Simulation summary

Rb2UWSb2O12 (C2/m, No. 12) was studied in Boltzmann equation in r2SCAN, where its mode-averaged phonon linewidth normalized by frequency at 300 K with the r2SCAN meta-GGA equals 11.5 %.
Lu5Y5Ni4Pt4Au2Sn2Bi4Sb4 (I-4, No. 82) (temperature: 300) was studied in Boltzmann equation in r2SCAN, where its mode-averaged phonon linewidth normalized by frequency at 300 K with the r2SCAN meta-GGA equals 0.9 % and its fractional contribution of intermode tunnelling to κph at T = 300 K from the phonon Boltzmann equation in r2SCAN equals 11.00 %.
Within Boltzmann equation in r2SCAN, CaRe2O8 (P213) (temperature: 300) is found to have a mode-averaged phonon linewidth normalized by frequency at 300 K with the r2SCAN meta-GGA of 59.2 %.
Rb3Mo2N5 (R-3c, No. 167) (temperature: 300) was studied in Boltzmann equation in r2SCAN, where its mode-averaged phonon linewidth normalized by frequency at 300 K with the r2SCAN meta-GGA equals 40.4 %.
Within Boltzmann equation in r2SCAN, ordered Ba0.25Sr0.75O (R-3, No. 148) (temperature: 300) is found to have a mode-averaged phonon linewidth normalized by frequency at 300 K with the r2SCAN meta-GGA of 4.0 %.
Within Boltzmann equation in r2SCAN, ZnWN2 (P6_3mc, No. 186) (temperature: 300) is found to have a mode-averaged phonon linewidth normalized by frequency at 300 K with the r2SCAN meta-GGA of 1.2 % and a fractional contribution of intermode tunnelling to κph at T = 300 K from the phonon Boltzmann equation in r2SCAN of 0.40 %.
La3SbO3 (Pnma) (temperature: 300) was studied in Boltzmann equation in r2SCAN, where its mode-averaged phonon linewidth normalized by frequency at 300 K with the r2SCAN meta-GGA equals 8.9 %.
Sm6CrO12 (R-3, No. 148) (temperature: 300) was studied in Boltzmann equation in r2SCAN, where its mode-averaged phonon linewidth normalized by frequency at 300 K with the r2SCAN meta-GGA equals 39.0 %.
Within Boltzmann equation in r2SCAN, cobalt(II) fluoride (CoF2) (Pa-3, No. 205) (temperature: 300) is found to have a mode-averaged phonon linewidth normalized by frequency at 300 K with the r2SCAN meta-GGA of 3.2 % and a fractional contribution of intermode tunnelling to κph at T = 300 K from the phonon Boltzmann equation in r2SCAN of 9.75 %.
La3Ag3Sc4Ge6O24 (I4_122, No. 98) (temperature: 300) was studied in Boltzmann equation in r2SCAN, where its mode-averaged phonon linewidth normalized by frequency at 300 K with the r2SCAN meta-GGA equals 2.6 % and its fractional contribution of intermode tunnelling to κph at T = 300 K from the phonon Boltzmann equation in r2SCAN equals 33.94 %.
Within Boltzmann equation in r2SCAN, In2(PO4)F (Pna21) (temperature: 300) is found to have a mode-averaged phonon linewidth normalized by frequency at 300 K with the r2SCAN meta-GGA of 13.3 %.
Tl2PdSe2 (Pbam, No. 55) (temperature: 300) was studied in Boltzmann equation in r2SCAN, where its mode-averaged phonon linewidth normalized by frequency at 300 K with the r2SCAN meta-GGA equals 7.5 % and its wave-like tunneling fraction of the lattice thermal conductivity at 300 K calculated with r2SCAN equals 21 %.